Computed values

formula	case	theory	remark	smallest-magnitude principal value of the ¹⁷⁷Hf hyperfine tensor [MHz]	hafnium-177 hyperfine interaction tensor eigenvalue with the middle absolute value [MHz]	largest-magnitude principal value of the ¹⁷⁷Hf hyperfine tensor [MHz]
m-HfO2	lutetium–fluorine defect pair (Lu_Hf–F_O), charge +1, spin 1/2, on the O site with 3 Hf at a mean 2.08 Å, about C1 symmetry, nucleus: Hf with 7 O at 2.04 to 2.24 Å, 2.15 Å from the atom with the most spin	hybrid DFT (HSE06)	the isotropic part lacks core polarization	-15.8	-16.6	-18.4